Calculated properties

- α-cristobalite SiO₂(101) with 4.9 Q³ silanols/nm², C atom (in C10H28GeO2SbSi2; bonded to 3 H and Si; one of 6 alike) of the adsorbed product of the step O-Ge(OEt)3* + Sb(SiMe3)3 → O-Ge(OEt)2(Sb(SiMe3)2)* + SiMe3(OEt) (earlier: Ge(OEt)4 binds at O-H and loses OEt as EtOH), adsorption density 0.61 nm⁻²: r2SCAN ΔSCF on r2SCAN+rVV10 geometries (remark: not checked against measurements; the product may have lower forms) initial-state part of the C 1s shift (relative to C bonded to 3 H and Si in gaseous Sb(SiMe3)3) 0.76 eV
- am-Al₂O₃ with a surface F concentration of 7.2 at./nm², C atom (in CF; bonded to F, and to O and Al of the surface) of reacted CF2 (split into CF (on Al and O) and F (on Al)), adsorption density 0.90 nm⁻²: r2SCAN ΔSCF on r2SCAN+rVV10 geometries (remark: not checked against measurements; one small patch, and a learned potential made the glass; the surface is metastable, as it has a lower form; other products may be lower) C 1s XPS shift due to initial-state effects, relative to C with 2 bonded F neighbors in CF₂ vapor 0.33 eV
- clean Ru(0001) surface, C atom (bonded to 3 H and C; one of 3 alike) of intact adsorbed tBuCOOH, adsorption density 0.99 nm⁻²: r2SCAN ΔSCF on r2SCAN+rVV10 geometries (remark: not checked against measurements) initial-state part of the C 1s shift (relative to C bonded to 3 H and C in gaseous tBuCOOH, a mean over 3 such atoms, after adding the adsorbate-free surface's work function) 1.01 eV
- fluorinated monoclinic HfO2(-111), with 18.3 F per nm², C atom (bonded to 2 O and C) of intact adsorbed CF3COOH, coverage 0.76 per nm²: r2SCAN ΔSCF on r2SCAN+rVV10 geometries (remark: not checked against measurements; the surface is metastable, as it has a lower form; a bond of the surface opens) initial-state C 1s binding energy shift with respect to C bound to 2 O and another C in gaseous CF₃COOH 1.84 eV